r²SCAN predicts that an isolated sheet of NiSn2F6 [P-3, no. 147] (2 monolayers) has a direction-averaged hole mass mh (harmonic mean) of 3.662 m0 and a maximum spin magnetic moment on a single atom of 1.748 Bohr magnetons. r²SCAN predicts that a substitutional vanadium impurity at the Ti site (site 1 of 2) in NbTi4C3N2 [R-3m, no. 166] (1 in every 16 substituted) has a unit-cell parameter a of 3.050 angstrom, a length of lattice vector c of 37.44 angstrom, an average distance from the dopant site to its 6 nearest neighbors of 2.133 angstrom and a ΔV/V (per-atom volumes) of -0.503 %. GGA-PBEsol gives the (100) surface of IrRh2Co4 [C2/m] (4.2 Å film) a magnetic moment per atom of 1.3 μB/atom. HSEsol predicts that a neutral Pd antisite on the Ag site (next to 8 Ba) in Ag5PdBa6 [C2/m, no. 12] (simulation box of 36 atoms) has an electronic density of states near the Fermi level (within about 0.4 eV) of 0.677 states/eV per atom. MS-PBEl gives Al2Ag3Au3(10-10) [P-62m, no. 189] (t_film = 18.8 Å) a work function of 4.5 eV. r2SCAN+rVV10 predicts that a neutral Sc vacancy (site 3 of 3) in In2Sc3YN6 [C2, no. 5] (relative to the pure elements, supercell of 36 atoms) (remark: doubtful: it includes the strain energy of another functional's geometry) has a defect formation energy of 10.0 eV. GGA-PBEsol gives a sheet of Sb2SeS2 a mean nearest-neighbour distance of 2.551 angstrom, a height difference Δz between the highest and lowest atoms of 5.500 angstrom, a unit-cell parameter a of 3.870 angstrom, a cell length b of 10.47 angstrom, a mean S NN distance of 2.503 angstrom and a mean Se NN distance of 2.742 angstrom. vdW-DF2 gives the (100) surface of Ga2BN3 [Imm2] (7.4 Å film) an ionization potential (IP) of 5.6 eV. HSE gives Pd2ZrSi2(010) [Cmc2_1, no. 36] (t_film = 22.4 Å) a calculated E_gap of 0.0 eV. r2SCAN+D3(BJ)-ATM gives Hf2Pt2GaBi [I-42d] a direction-averaged hole mass mh (harmonic mean) of 0.347 m0. OFR2 gives InAgPd2Sc4 [R-3m, no. 166] an electronic density of states near the Fermi level (within about 0.4 eV) of 0.742 states/eV per atom. r2SCAN+SOC gives InTi2N MAX phase an electronic density of states near the Fermi level (within about 0.4 eV) of 0.513 states/eV per atom.